Calculated properties

crystal & space group & case & functional & remark & result \\
\hline
beta-trisilicon tetranitride & P6$_{3}$/m & $\mathrm{Zn_{i}}$ center, in the growth limit that most favours this defect & r2SCAN with HSE06 band edges & - & formation energy with the Fermi level at midgap 4.07 eV \\
MgZnO2 & Pmc21 & interstitial O & r2SCAN with HSE06 band edges & further charges may be stable & (0/+1) CTL above the VBM 0.71 eV; (0/+1) CTL below the CBM 3.15 eV; (-2/0) CTL above the VBM 3.03 eV; (-2/0) CTL below the CBM 0.83 eV \\
monoclinic Ba$_{2}$ZnAsN(001) surface & P2$_{1}$/m & terminated by Ba over As, from the bulk band edges & r2SCAN+rVV10 & - & IP 2.46 eV \\
monoclinic gallia & - & $\mathrm{Ti_{Ga}}$–$\mathrm{In_{Ga}}$ complex & PBE0 & - & (0/+1) CTL above the VBM 3.92 eV \\